According to PET-MAD-S 1.6 (machine-learned potential), monoclinic KTl₂InF₄ (space group Pm) (remark: doubtful: the cell and its end members may not have kept one structure) has an energy of mixing from KTl3F4 and KIn3F4 in the Pm structure of -7.593 meV/atom.